crystal	system	functional	shortest bond length Cu-Cu [Å]	longest bond length Cu-Cu [Å]	bond length Cu-O (to the adsorbate) [Å]
pristine Cu(111)	surface Cu atom (bonded to 9 Cu, and to O of the adsorbate; 0.1 Å above the adsorbate-free surface's top heavy atom; one of 3 alike) beside adsorbed atomic O, coverage = 1.14/nm2	r²SCAN+rVV10	2.47	2.66	1.87